Calculated properties

According to r2SCAN+rVV10, TiO2(110) (P4_2/mnm) on CdSe(110) (F-43m) has a work of separation of 0.28 J/m², a shortest distance across of 2.48 Å and an interface dipole of -0.49 eV.